Calculated properties

Task: estimate the rev-vdW-DF2 result for the reaction CHCHCHCO* + O* → CCHCHCO* + OH* on Rh(111).
Answer: stretched C-H bond length in the TS geometry (bond breaking) 1.42 Å, H···O distance in the TS geometry (bond making) 1.30 Å, modulus of the imaginary harmonic frequency of the transition structure on a rigid slab 1707 cm⁻¹, q_Bader(ads) at the TS -1.25 e and zero-point vibrational energy correction to the forward reaction barrier -0.14 eV

Task: estimate the rev-vdW-DF2 result for the reaction CH2OH* → CHOH* + H* on Sc/Si-terminated ScSi(010) (axes c < a < b).
Answer: stretched C-H bond length in the TS geometry (bond breaking) 1.73 Å, modulus of the imaginary harmonic frequency of the transition structure on a rigid slab 884 cm⁻¹, q_Bader(ads) at the TS -1.28 e and zero-point vibrational energy correction to the forward reaction barrier -0.18 eV

Task: estimate the rev-vdW-DF2 result for the elementary step CH3CH* + O* → CH3C* + OH* on Mo(110).
Answer: stretched C-H bond length in the TS geometry (bond breaking) 1.54 Å, H···O distance in the TS geometry (bond making) 1.22 Å, modulus of the imaginary harmonic frequency of the transition structure on a rigid slab 1413 cm⁻¹, q_Bader(ads) at the TS -1.63 e and zero-point vibrational energy correction to the forward reaction barrier -0.11 eV

Task: estimate the rev-vdW-DF2 result for the reaction Ru(dmbd)(CO)3* → Ru(CH3C(CH)C(CH2)CH3)(CO)3* + H* on Ru(0001) precovered with 5.0 O per nm² (1.59 nm² cell, dmbd: 2,3-dimethylbutadiene).
Answer: stretched C-H bond length in the TS geometry (bond breaking) 1.61 Å, modulus of the imaginary harmonic frequency of the transition structure on a rigid slab 843 cm⁻¹, q_Bader(ads) at the TS -0.90 e and zero-point vibrational energy correction to the forward reaction barrier -0.18 eV

Q: What does rev-vdW-DF2 give for CHOH* → COH* + H* on Ni(111)?
A: The stretched C-H bond length in the TS geometry (bond breaking) is 1.50 Å, the modulus of the imaginary harmonic frequency of the transition structure on a rigid slab is 574 cm⁻¹, the q_Bader(ads) at the TS is -0.26 e and the zero-point vibrational energy correction to the forward reaction barrier is -0.09 eV.

Q: What does rev-vdW-DF2 give for the reaction Ru(Me-amd)2(CO)2* → Ru(CH3NC(CH3)NCH2)(Me-amd)(CO)2* + H* on Al-terminated RuAl(100) (Me-amd: N,N'-dimethylacetamidinate)?
A: The stretched C-H bond length in the TS geometry (bond breaking) is 1.48 Å, the modulus of the imaginary harmonic frequency of the transition structure on a rigid slab is 1355 cm⁻¹, the q_Bader(ads) at the TS is -2.71 e and the zero-point vibrational energy correction to the forward reaction barrier is -0.18 eV.

Task: estimate the rev-vdW-DF2 result for the reaction CH2NC(CH3)NCH2(a) → CH2NC(CH3)NCH(a) + H(a) on δ-Ni2Si(100), Ni termination, b < a < c axis convention.
Answer: stretched C-H bond length in the TS geometry (bond breaking) 1.82 Å, modulus of the imaginary harmonic frequency of the transition structure on a rigid slab 520 cm⁻¹, q_Bader(ads) at the TS -0.98 e and zero-point vibrational energy correction to the forward reaction barrier -0.16 eV

Q: What does rev-vdW-DF2 give for the CH3NCH2* → CH3NCH* + H* step on the Si-terminated RhSi(011) slab (MnP prototype, axes b < a < c)?
A: The stretched C-H bond length in the TS geometry (bond breaking) is 1.49 Å, the modulus of the imaginary harmonic frequency of the transition structure on a rigid slab is 935 cm⁻¹, the q_Bader(ads) at the TS is -0.99 e and the zero-point vibrational energy correction to the forward reaction barrier is -0.15 eV.

Task: estimate the rev-vdW-DF2 result for the reaction CH3N(CH)CH3* → CH3N(CH)CH2* + H* on Cu(111).
Answer: stretched C-H bond length in the TS geometry (bond breaking) 1.81 Å, modulus of the imaginary harmonic frequency of the transition structure on a rigid slab 721 cm⁻¹, q_Bader(ads) at the TS -0.33 e and zero-point vibrational energy correction to the forward reaction barrier -0.19 eV

Q: What does rev-vdW-DF2 give for the reaction CHC* + O* → C2* + OH* on W(110)?
A: The stretched C-H bond length in the TS geometry (bond breaking) is 1.52 Å, the H···O distance in the TS geometry (bond making) is 1.27 Å, the modulus of the imaginary harmonic frequency of the transition structure on a rigid slab is 1619 cm⁻¹, the q_Bader(ads) at the TS is -2.32 e and the zero-point vibrational energy correction to the forward reaction barrier is -0.14 eV.

Task: estimate the rev-vdW-DF2 result for the elementary step CH3CHC(O)CHCHCHCH* + O* → CH3CHC(O)CHCHCHC* + OH* on Ir(111).
Answer: stretched C-H bond length in the TS geometry (bond breaking) 1.39 Å, H···O distance in the TS geometry (bond making) 1.25 Å, modulus of the imaginary harmonic frequency of the transition structure on a rigid slab 1589 cm⁻¹, q_Bader(ads) at the TS -1.23 e and zero-point vibrational energy correction to the forward reaction barrier -0.16 eV

Task: estimate the rev-vdW-DF2 result for the elementary step CH3CH(CH2)CH3* → CH3CH(CH2)CH2* + H* at the Al/Ir-terminated (110) surface of IrAl.
Answer: stretched C-H bond length in the TS geometry (bond breaking) 1.51 Å, modulus of the imaginary harmonic frequency of the transition structure on a rigid slab 757 cm⁻¹, q_Bader(ads) at the TS -0.23 e and zero-point vibrational energy correction to the forward reaction barrier -0.09 eV

Q: What does rev-vdW-DF2 give for the elementary step CH3CH2CHC* → CH3CHCHC* + H* on the Al-terminated (110) surface of γ-TiAl?
A: The stretched C-H bond length in the TS geometry (bond breaking) is 1.76 Å, the modulus of the imaginary harmonic frequency of the transition structure on a rigid slab is 673 cm⁻¹, the q_Bader(ads) at the TS is -2.32 e and the zero-point vibrational energy correction to the forward reaction barrier is -0.18 eV.

Q: What does rev-vdW-DF2 give for the reaction cyclo[CH2CH2CH2CHCH2CH2CHCH]* → cod* + H* on Si-terminated PtSi(011) (axes b < a < c) (cod: 1,5-cyclooctadiene)?
A: The stretched C-H bond length in the TS geometry (bond breaking) is 1.16 Å, the modulus of the imaginary harmonic frequency of the transition structure on a rigid slab is 62 cm⁻¹, the q_Bader(ads) at the TS is -0.88 e and the zero-point vibrational energy correction to the forward reaction barrier is -0.12 eV.

Task: estimate the rev-vdW-DF2 result for the elementary step CH3N* → CH2N* + H* at the Co/Si-terminated (100) surface of CoSi.
Answer: stretched C-H bond length in the TS geometry (bond breaking) 1.73 Å, modulus of the imaginary harmonic frequency of the transition structure on a rigid slab 565 cm⁻¹, q_Bader(ads) at the TS -1.24 e and zero-point vibrational energy correction to the forward reaction barrier -0.14 eV

Task: estimate the rev-vdW-DF2 result for the reaction Me-amd* → CH3NC(CH3)NCH2* + H* on Al/Co-terminated CoAl(110) (Me-amd: N,N'-dimethylacetamidinate) (remark: the program warned about an electronic state).
Answer: stretched C-H bond length in the TS geometry (bond breaking) 1.47 Å, modulus of the imaginary harmonic frequency of the transition structure on a rigid slab 743 cm⁻¹, q_Bader(ads) at the TS -1.40 e and zero-point vibrational energy correction to the forward reaction barrier -0.15 eV